Simulation summary

At the r2SCAN+D3(BJ) level, hexagonal Ga4Se3S (space group #186) ((0001) in-plane biaxial strain of +2.4%, no out-of-plane cell relaxation) shows a calculated lowest direct band-gap energy E_dir of 1.111 eV.
At the DFT-r2SCAN level, BaSrNb2O6 (space group Fm-3m) shows a volume of 13 Å^3/atom.
At the BEEF-vdW level, tetragonal Cu2MgCa3 (space group #123) shows a formation energy of -0.1 eV per atom.
At the SevenNet-0 (machine-learned potential) level, tetragonal NiRuSc2 (space group #123) (under 10 GPa pressure) shows a min. optical phonon freq. at Γ (imag. as negative) of 67.52 cm^-1.